First-principles data

| crystal | space group | functional | remark | result |
|---|---|---|---|---|
| Na2CaSnBr6 | R3 | r²SCAN+SOC | doubtful | hole mass (harmonic mean over directions) 3.971 m_e |
| monoclinic CaGeS2 | Pm, No. 6 | DFT-r2SCAN | - | hole mass (harmonic mean over directions) 0.292 m_e |
| orthorhombic BaSBr | Immm, No. 71 | DFT-PBEsol | doubtful | hole mass (harmonic mean over directions) 3.036 m_e |
| trigonal Ba3OS2 | P-3m1, No. 164 | DFT-PBEsol | - | hole mass (harmonic mean over directions) 0.637 m_e; shear modulus (Hill average) 23.23 GPa; Young's modulus (Hill average) 60.73 GPa; elastic constant C11 75.68 GPa; elastic constant C12 43.60 GPa |
| Ba2PdSe | R-3m | DFT-PBEsol | - | hole mass (harmonic mean over directions) 0.332 m_e; shear modulus (Hill average) 17.90 GPa; Young's modulus (Hill average) 46.06 GPa; elastic constant C11 58.05 GPa; elastic constant C12 21.00 GPa |
| rhombohedral KGeP | R3m, No. 160 | DFT-PBEsol | - | hole mass (harmonic mean over directions) 0.335 m_e; shear modulus (Hill average) 26.95 GPa; Young's modulus (Hill average) 65.82 GPa; elastic constant C11 88.79 GPa; elastic constant C12 22.42 GPa |
| tetragonal PtCs2F4Cl2 | I4/mmm, No. 139 | DFT (LDA) | - | hole mass (harmonic mean over directions) 2.323 m_e |
| tetragonal CdCuAgGeSe4 | I-4, No. 82 | DFT-HSE06 | - | hole mass (harmonic mean over directions) 0.240 m_e |
| tetragonal TiSiO4 | I-4, No. 82 | DFT (LDA) | doubtful | hole mass (harmonic mean over directions) 1.605 m_e |
| monoclinic yttrium scandium sulfide (Y3ScS6) | Cm, No. 8 | DFT (LDA) | - | hole mass (harmonic mean over directions) 1.031 m_e |
| tetragonal GaInB2N4 | I-42m, No. 121 | TASK | - | hole mass (harmonic mean over directions) 0.488 m_e |
| orthorhombic Ti2HfSiO8 | Cmm2, No. 35 | r²SCAN+D3(BJ)-ATM | - | hole mass (harmonic mean over directions) 2.167 m_e |
| ScSbO4 | I41/a | AM05 | doubtful | hole mass (harmonic mean over directions) 2.877 m_e |
| Zn5STe4 | Imm2 | DFT (LDA) | - | hole mass (harmonic mean over directions) 0.345 m_e |
| rhombohedral HfSeH2 | R3m, No. 160 | DFT (LDA) | doubtful: the gap is so narrow that the bands may be inverted | hole mass (harmonic mean over directions) 0.048 m_e |
| tetragonal Ba2KPO | P4/mmm, No. 123 | mBJ | - | hole mass (harmonic mean over directions) 0.443 m_e |